Simulation summary

With PBEsol+SOC, we obtain for the Al5Mn(10-10) surface (space group No. 182) (d_slab = 4.1 Å) an electronic density of states near the Fermi level (within about 0.2 eV) of 0.620 states/eV per atom, a largest atomic spin magnetic moment of 2.416 μ_B and a magnitude of the largest atomic orbital magnetic moment of 0.032 μ_B.
With LDA, we obtain for Ga substituting for Ge (site 2 of 3) in TiGe3O8 (space group Pmmm) (1 in 9) a calculated largest gap near EF of 1.125 eV and a calculated E_gap (HOMO-LUMO) of 0.000 eV.
With r²SCAN, we obtain for a neutral Ag vacancy in AgAt (space group F-43m) (32-atom cell) a mean outward relaxation of the nearest neighbours around the defect of -0.182 Å and a greatest distance moved by any host atom of 0.182 Å.
Calculations on the (11-20) surface of KBiSSe (space group R3m) (10.4 Å film) with r2SCAN+rVV10 yield a calculated energy band gap of 1.6 eV.